Computed values

At the DFT-r2SCAN level, tetragonal YCrO₄ (yttrium chromate(V)) (I4₁/amd, #141) shows a largest local moment of 0.80 Bohr magnetons, a magnetization of 0.15 T and an energy gain of the FM state over the most stable alternative spin configuration of 16 meV per magnetic atom.
At the DFT-r2SCAN level, a (010)-oriented surface of monoclinic SnMo₂O₈ (P2/c, #13) shows a specific surface energy of 0.2 J/m^2.
At the r²SCAN+rVV10 level, Bi24PtAs7S48 (P1) shows a volume per atom of 26 A^3/atom.
According to DFT-r2SCAN, tetragonal SrAg₂GeS₄ (I4̄2m, #121) has a mass density of 4.65 g/cm³, an E_compound − E_competing phases of -19 meV/atom and an atomisation energy per atom of 3.78 eV/atom. As measured, it has a density of 4.688 g/cm³ (tetragonal, calculated from X-ray cell).
According to DFT-PBEsol, cubic NbGe (P2₁3, #198) has a magnetic moment of 0.0 μ_B/atom.
According to DFT-r2SCAN, monoclinic Zr₂CoSi₂ (C2/m, #12) has a mass density of 6.18 g/cm³, an E_compound − E_competing phases of -7 meV/atom, an atomisation energy per atom of 5.98 eV/atom and a N(EF) of 0.37 per eV per atom.
According to DFT-HSE06, Cu16Ga15CrSe24S8 (P1) has a calculated band gap Eg of 0.8 eV.
At the r²SCAN+rVV10 level, a (001)-oriented surface of tetragonal SrBe₂As₂ (I4/mmm, #139) shows a specific surface energy of 0.8 J/m^2.
At the r²SCAN+rVV10 level, rhombohedral ordered In₀.₅Ga₀.₅As₀.₅P₀.₅ (R3m, #160) shows a G of 39 GPa and a Young's modulus of 100 GPa.
At the r²SCAN+U, at the ground state's structure level, trigonal BaY₆Si₃B₆O₂₄F₂ (P3m1, #156) shows an estimated energy separation from the Ce³⁺ 5d state to the conduction band minimum of 1.04 eV.
At the r²SCAN, against HSE06's band edges level, Pd on In's site in InAlN2 (Pna21) shows an EC − ED of 1.80 eV, an acceptor energy level EA measured from the top of the valence band of 2.24 eV and a deepest defect energy level (above the VBM or below the CBM, whichever is closer) of 0.98 eV.
According to DFT-r2SCAN, a (100)-oriented surface of monoclinic Ti₃N₂ (C2/m, #12) has a specific surface energy of 1.9 J/m^2.
At the the study of adsorption in HSE06+D4 (starting from r²SCAN+rVV10's structures) level, a (001)-oriented surface of monoclinic ZrSe₂S (P2₁/m, #11) shows an adsorption energy E_ads of CO calculated using HSE06 with the D4 dispersion correction of -0.13 eV.
At the r²SCAN+rVV10 level, monoclinic ordered AgInTe₁.₅S₀.₅ (C2, #5) shows a formation energy per atom of -0.4 eV/atom.
At the DFT-HSE06 level, tetragonal Y₂Si₃O₃N₄ (P4̄2₁m, #113) shows a calculated minimum direct band gap of 4.79 eV and a calculated fundamental gap including spin–orbit effects of 4.10 eV.
According to DFT-r2SCAN, the dilute limit of V doping in C49 titanium disilicide (Cmcm, #63) has a Ti-site substitutional solution enthalpy of V of -0.73 eV, a heat of solution of vanadium on the titanium sublattice at the solubility limit of 0.67 eV and a volume change per V atom substituting for Ti of -3.7 Å³.
At the DFT-r2SCAN level, a (110)-oriented surface of tetragonal WCr₂ (I4/mmm, #139) shows a specific surface energy of 3.1 J/m^2.
According to DFT-r2SCAN, NbMoBC (Cmcm) has a formation energy per atom of -0.6 eV/atom.
At the r²SCAN+rVV10 level, tetragonal KCu₂Se₂ (I4/mmm, #139) shows a mass density of 5.15 g/cm³, an E_compound − E_competing phases of -28 meV/atom, an atomisation energy per atom of 3.56 eV/atom and a N(EF) of 0.50 per eV per atom.
According to r²SCANh, Pb15Tm8MgSb8O48 (P1) (remark: 4f levels left out) has a calculated fundamental gap including spin–orbit effects of 3.82 eV.
At the vdW-DF-cx level, tetragonal Ga₂GeSe (I4̄2d, #122) shows a formation energy per atom of -0.3 eV/atom.
According to DFT-r2SCAN, a (100)-oriented surface of cubic Pb₁₅CrTe₁₆ (Im3̄m, #229) has a specific surface energy of 0.2 J/m^2.
According to DFT-r2SCAN, a (111̄)-oriented surface of monoclinic LuMnSn₂ (P2₁/m, #11) (remark: on (11−1), with the saddle 0.42 eV below the gas) has a ΔE‡_diss from H₂O(g) (r²SCAN) of 0.00 eV.
According to r²SCAN+rVV10, a (130)-oriented surface of monoclinic Pb₇HfSn₈Te₁₆ (C2/m, #12) (remark: perhaps lowered by a distortion) has a specific surface energy of 0.4 J/m^2.